When triclinic Sr3Zn3Ga in #2 is calculated with DFT-PBEsol, the DOS within ~0.4 eV of E_F is 0.689 states/eV per atom. When a V_{Cu}^× center (site 4 of 4) in monoclinic SrCu3 in #12 (36-atom cell) is calculated with r2SCAN+SOC, the DOS within ~0.4 eV of E_F is 0.435 states/eV per atom. When tetragonal SrRuSn3 in #107 is calculated with r2SCAN+rVV10+SOC (remark: doubtful: a reported test of magnetic order or of stability may not show what is said of it), the DOS within ~0.4 eV of E_F is 0.603 states/eV per atom. When triclinic Ti3Se5 in #2 is calculated with DFT-r2SCAN, the DOS within ~0.4 eV of E_F is 0.595 states/eV per atom. We ran DFT-PBEsol on AuCu3-type UAl3 and found that its DOS within ~0.4 eV of E_F is 1.421 states/eV per atom and its maximum site-projected spin moment is 1.879 Bohr magnetons. When a Nb_{Ta} center in tetragonal Ta2Pd9Te in #123 (1 in 4) is calculated with r2SCAN+D3(BJ), the DOS within ~0.4 eV of E_F is 0.457 states/eV per atom. We ran r2SCAN+rVV10 on a Bi_{Ru} center in pyrite-type RuO2 (25% Bi) and found that its DOS within ~0.4 eV of E_F is 0.568 states/eV per atom. When a V_{Pd}^× center in B2 ScPd (32-atom cell) is calculated with DFT-r2SCAN, the DOS within ~0.4 eV of E_F is 0.662 states/eV per atom. We ran DFT-HSE06 on a V_{Nb}^× center (4-fold site) in orthorhombic Nb4SiC2 in #63 (42-atom cell) and found that its DOS within ~0.4 eV of E_F is 0.309 states/eV per atom. We ran DFT (LDA) on In substituting for Ag in MgY3Ag4 in P4/mmm (1 in 16) and found that its DOS within ~0.4 eV of E_F is 0.738 states/eV per atom. We ran DFT-PBEsol on a Ce_{Nb} center in β-Nb2C (1 in 18) and found that its DOS within ~0.4 eV of E_F is 0.619 states/eV per atom. When Sc2C in P-3m1 is calculated with DFT-r2SCAN, the DOS within ~0.4 eV of E_F is 0.736 states/eV per atom. We ran DFT-r2SCAN on tetragonal MnFeNi2 in #123 and found that its DOS within ~0.4 eV of E_F is 0.648 states/eV per atom and its maximum site-projected spin moment is 3.400 Bohr magnetons. We ran BEEF-vdW on a Rh_{Ir} center in hexagonal Zr5Ir3 in #193 (1 in 12) and found that its DOS within ~0.4 eV of E_F is 0.897 states/eV per atom. When a Co_{Ni} center in hexagonal Mg2Sc3Ni3 in #193 (1 in 12) is calculated with DFT-PBEsol, the DOS within ~0.4 eV of E_F is 0.803 states/eV per atom. We ran HISS on an Ag_{Sc}^× center (next to 6 Ag, 4 Mg and 4 Sc) in triclinic Mg2Sc3Ag3 in #2 (32-atom cell) and found that its DOS within ~0.4 eV of E_F is 0.474 states/eV per atom. When Ca3FeO4 in Pm-3m is calculated with EV93, the DOS within ~0.4 eV of E_F is 0.413 states/eV per atom, the electron spin polarization in an energy window around E_F is -99.90 % and the maximum site-projected spin moment is 3.600 Bohr magnetons. We ran vdW-DF-cx on cubic YZrMo4 in #216 and found that its DOS within ~0.4 eV of E_F is 0.908 states/eV per atom. When rhombohedral Ag3Au3O4 in #166 is calculated with DFT-PBEsol, the DOS within ~0.4 eV of E_F is 0.486 states/eV per atom and the energy of mixing ΔE_mix (reference states: Ag3O2 and Au3O2, both in space group R-3m) is -1.981 meV/atom. When a neutral Ga-on-Pt antisite in ScPtGa in P-6m2 (36-atom cell) is calculated with DFT-r2SCAN, the DOS within ~0.4 eV of E_F is 0.482 states/eV per atom. We ran HISS on epsilon-Co3N (remark: doubtful: the cell isn't fully relaxed) and found that its DOS within ~0.4 eV of E_F is 0.156 states/eV per atom, its electron spin polarization in an energy window around E_F is -85.68 % and its maximum site-projected spin moment is 1.989 Bohr magnetons. We ran DFT (LDA) on an O_{N} center in tetragonal Ca2IrInN in #123 (1 in 6) and found that its DOS within ~0.4 eV of E_F is 0.441 states/eV per atom. We ran DFT-HSE06 on a neutral Sc vacancy (14-fold site) in Sc2NiAl in Pmm2 (32-atom cell) and found that its DOS within ~0.4 eV of E_F is 0.453 states/eV per atom. When a Bi_{Ta} center in hexagonal Ta2Nb2MoP5 in #187 (1 in 6) is calculated with DFT-PBEsol, the DOS within ~0.4 eV of E_F is 0.358 states/eV per atom. We ran optB88-vdW on a Sr_{Ba} center in tetragonal Ba2NiSbO6 in #139 (1 in 6) (remark: doubtful: the average over energy may be far from the value at the Fermi level itself, and can even change the other way) and found that its DOS within ~0.4 eV of E_F is 0.277 states/eV per atom. We ran GFN1-xTB (tight binding) on a Si_{i}^× center in trigonal ordered Sn0.0625Si0.9375 in #156 (64-atom cell) (remark: doubtful: a label or description may not fit the structure that was computed) and found that its DOS within ~0.4 eV of E_F is 0.142 states/eV per atom. We ran DFT-PBEsol on Ag substituting for Mg in MgHfAl2 in P4/mmm (1 in 8) and found that its DOS within ~0.4 eV of E_F is 0.322 states/eV per atom. When a V_{O}^× center in cubic Y3AlO in #221 (40-atom cell) is calculated with SCAN, the DOS within ~0.4 eV of E_F is 0.613 states/eV per atom. We ran r2SCAN+D3(BJ) on a v_{W}^× center (site 1 of 2) in trigonal VW2TaS8 in #156 (36-atom cell) and found that its DOS within ~0.4 eV of E_F is 0.245 states/eV per atom, its electron spin polarization in an energy window around E_F is -17.61 % and its maximum site-projected spin moment is 0.988 Bohr magnetons. We ran DFT-HSE06 on tetragonal TiAu8 in #139 and found that its DOS within ~0.4 eV of E_F is 0.494 states/eV per atom. When a Pb_{Fe} center (next to 4 Fe and 4 Si) in D03 Fe3Si (1 in 24) is calculated with DFT-r2SCAN, the DOS within ~0.4 eV of E_F is 0.588 states/eV per atom, the electron spin polarization in an energy window around E_F is -36.89 %, the total magnetization of the cell is 52.91 Bohr magnetons and the maximum site-projected spin moment is 2.769 Bohr magnetons. We ran DFT-HSE06 on a Nb_{Ta} center in tetragonal Ba3Ta2O7 in #139 (25% Nb) and found that its DOS within ~0.4 eV of E_F is 0.209 states/eV per atom.